Calculated properties

| formula | symmetry | system | method | remark | result |
|---|---|---|---|---|---|
| NiRh2Ta | P4/mmm | neutral antisite rhodium on the tantalum sublattice, 32-atom supercell, elemental reference states | DFT-PBEsol | - | formation energy E_f 3.2 eV |
| Ag2HgS3SnTe | Cm | (010) surface plane, 16.3 Å thick film | DFT-PBEsol | - | EA 5.2 eV |
| Co3Mo2Rh3 | P-6m2 | neutral molybdenum vacancy (site 2 of 2), calculated in a cell of 24 atoms | DFT-HSE06 | - | D(E) averaged from about 0.4 eV below to about 0.4 eV above E_F 0.436 states/eV per atom; spin polarization near the Fermi level 5.51 %; net magnetic moment of the simulation cell (spin only) 14.87 μB; largest on-site spin moment 2.131 μB |
| Li2O3Ta | C2/m | (010) surface plane, 4.4 Å thick film | DFT-r2SCAN | - | surface formation energy 2.1 J/m² |
| InGa2As3 | C2221 | Mg substituting for In, 1 in 4 | DFT-HSE06 | - | calculated largest energy gap near the Fermi level 1.000 eV; calculated HOMO-LUMO gap 0.000 eV |
| Pb3S2Se | P21/m | (010) surface plane, 8.4 Å thick film | MGGAC | - | EA 3.1 eV |
| F6K2NaZn | Fm-3m | (110) surface plane, 8.8 Å thick film | DFT (LDA) | - | surface formation energy 0.6 J/m² |
| Hf2ZrTiSe8 | P1 | neutral Se vacancy (site 8 of 8), 24-atom cell, from the pure elements | vdW-DF-cx | doubtful: it includes the strain energy of another functional's geometry | formation energy E_f 3.8 eV |